First-principles data

## β-Si3N4(0001) surface terminated with 6.0 Si-H and 6.0 NH groups per nm², reaction Si-H* + HfCl4 → Si-Cl* + HfHCl3, simulation cell cross-section 1.50 nm²
r²SCAN+rVV10 results
remark: not checked against measurements
final-state energy with products adsorbed, relative to reactants at infinite separation: 0.31 eV
ΔEr for non-interacting reactants going to non-interacting products: 1.05 eV
desorption energy of the gaseous by-product: 0.74 eV

## HfSiO4 (amorphous), reaction Hf-O + H2O → Hf-OH + H-O of one molecule with one Hf-O bond, avg. over 3 typical bond sites
r²SCAN on r²SCAN+rVV10 geometries results
remark: the same calculation in r2SCAN+rVV10 missed its lab check on reaction energies; a learned potential made the glass; the search is unsure in glasses with a metal; many such bonds gave no path; at some sites the attacked bond doesn't fully break
reaction energy relative to the gas-phase molecule and the pristine glass (negative = exothermic): 0.04 eV

## bare W(110), reaction MoO2Cl2 → MoOCl2* + O* at a full inhibitor layer of butylphosphonic acid (bound by BuPO3H2 → PC4H10O3* + ½ H2; 5.4 per nm²), 1.48 nm² cell
optB88-vdW//r²SCAN+rVV10 results
remark: not checked against measurements; other bonds change too; the inhibitors move aside, over an unknown barrier
final-state energy with products adsorbed, relative to reactants at infinite separation: -0.62 eV

## cleavage of bromine from surface-bound SiBr2Cl2, with SiBrCl2 and Br both staying adsorbed, on NbSi2(10-12) terminated by silicon
rev-vdW-DF2 results
remark: not checked against measurements
energy of reaction with all species adsorbed separately: -1.46 eV